Calculated properties

interstitial O near the interface of amorphous HfO2 on amorphous InGaZn4O7, 5.1 Å into the amorphous InGaZn4O7 from interface 2, bonded to 2 Ga + 2 Zn at charge 0, bonded to 2 Ga + 2 Zn at charge -2 by HSE06 (remark: one site in one model; a metastable level; the defect moves or rebonds away from this site; this method missed its lab check; includes rebonding) => unrelaxed trap level (-1 → -2, initial-state geometry) above the valence band top of amorphous InGaZn4O7 3.50 eV, reorganisation energy released in charge state -2 after vertical charge transition from -1 2.08 eV, ΔQ (-1/-2) 10.6 amu^½ Å
N_i point defect near the interface of a-Al2O3 on a-InGaZn4O7, located 1.7 Å inside the amorphous InGaZn4O7 layer from interface 1, coordinated by 1 Al + 2 O at charge +3 and by 1 O + 3 Zn at charge -1 by HSE06 (remark: one site in one model; not converged with the cell's size; its depth differs with its charge; this method missed its lab check; includes rebonding) => unrelaxed trap level (+3 → +2, initial-state geometry) above the valence band top of amorphous InGaZn4O7 2.78 eV, reorganisation energy released in charge state +2 after vertical charge transition from +3 1.54 eV, ΔQ (+3/+2) 7.0 amu^½ Å